First-principles data

formula & symmetry & method & remark & magnetic moment [μB per atom] \\
\hline
Hf2BN & Cmcm, No. 63 & DFT (r2SCAN) & - & 0.00 \\
YIr2P2 (yttrium iridium phosphide) & P3_121, No. 152 & DFT (r2SCAN) & - & 0.00 \\
TlAlSCl2 & Pnma, No. 62 & DFT (r2SCAN) & - & 0.00 \\
CuScSe2 (copper scandium selenide) & P3m1, No. 156 & r2SCAN+D4 & - & 0.00 \\
CoMnFeO4 & Imma & r2SCAN+U & - & 0.29 \\
MnTe2 (manganese telluride) & P-3m1, No. 164 & hybrid DFT (HSE06) & - & 1.03 \\
Li2LuScO4 (lithium lutetium scandium oxide) & I-4m2, No. 119 & DFT (r2SCAN) & - & 0.00 \\
CsTl2CuF5 & P4/mbm & DFT (r2SCAN) & the magnetic order is undecided & 0.11 \\